First-principles data

SrCa4Ag2 [P21/m], (001) surface, 8.2 Å film; MS0; workfunction 2.6 eV
NiHfAs2 [Pnma], (001) surface plane, 19.4 Å film; TASK; workfunction 4.6 eV
Ta5W4Cu [P4/mmm], (110) surface, 4.5 Å film; PBEsol; workfunction 4.7 eV
SrCaAg [C2/m], (001) surface plane, 7.2 Å film; r²SCAN+SOC; workfunction 2.8 eV
La2Sc2Bi2P [I4/mmm], (100) surface plane, 9.7 Å film; HSE06; workfunction 3.2 eV
FeZn2 [I4/mmm], (110) surface plane, 3.6 Å film; PBEsol; workfunction 4.2 eV
TiMo6 [Fmmm], (010) surface plane, 11.1 Å film; r2SCAN; workfunction 4.6 eV
BaAsF [C2/m], (010) surface plane, 4.5 Å film; PBEsol; workfunction 2.8 eV
RuGaO4, (001) surface slab, about 8 Å thick ({101} on the underlying tetragonal axes), with S for the outermost O; r2SCAN; workfunction 5.6 eV
Ta4WC5 [C2/m], (100) surface, 18.0 Å film; vdW-DF-cx; workfunction 4.1 eV
TiPo [P63/mmc], (10-10) surface plane, 6.4 Å film; PBEsol; workfunction 4.0 eV
CoCu8 [I4/mmm], (110) surface plane, 10.6 Å film; r2SCAN; workfunction 4.6 eV
Ca3Mg2In3 [Immm], (010) surface, 4.9 Å film; r²SCAN+D3(BJ)-ATM; workfunction 2.6 eV
AlB2-type BaGa2 [P6/mmm], (11-20) surface plane, 17.5 Å film; r2SCAN; workfunction 3.1 eV
Au2Sn [I4/mmm], (101) surface plane, 13.6 Å film; r2SCAN; workfunction 4.4 eV
NiBiTe [P3m1], (11-20) surface plane, 8.0 Å film; PBEsol; workfunction 4.5 eV
IrCo3 [P-6m2], (11-20) surface plane, 5.2 Å film; r2SCAN; workfunction 4.8 eV
Y2Hf2Ir3 [R-3m], (10-11) surface plane, 7.8 Å film; r2SCAN; workfunction 3.2 eV
Y6Au5Sn [Cmmm], (010) surface plane, 22.8 Å film; r2SCAN; workfunction 3.4 eV
MgAg2Cu [I-4m2], (100) surface, 3.9 Å film; LDA (remark: doubtful); workfunction 4.3 eV
MnSnS4 [P2/m], 2D form, 3 layers; LDA; workfunction 6.3 eV
CoAu3Cu2Sn6 [C2/m], (100) surface plane, 19.4 Å film; r²SCAN+rVV10; workfunction 4.8 eV
BaZn2Al [R3m], (11-20) surface plane, 4.3 Å film; rMS-RPBEl; workfunction 3.0 eV
CoAg2Cu [R3m], (11-20) surface plane, 8.1 Å film; r2SCAN; workfunction 4.1 eV